Q: What does PBEsol give for Ta₂FeCoNi₄ (Cmmm)?
A: The enthalpy of formation is -0.28 eV/atom.

Q: What does r2SCAN give for La₂AgAu₃Si₄ (C222)?
A: The V/N is 19.6 Å³ per atom.

Task: estimate the PET-MAD-S 1.6 (machine-learned potential) result for InGa₅ScN₇ (R3m) (remark: without LO-TO splitting).
Answer: highest-frequency Γ mode without LO–TO splitting 718 cm^-1

Q: What does HISS give for B-type Sc₂O₃ (C2/m) (+1.5% uniaxial strain along [001])?
A: The calculated lowest direct bandgap is 6.357 eV.
In the lab, unstrained Sc2O3 (cubic, Ia-3) shows a band gap of 6.0 eV.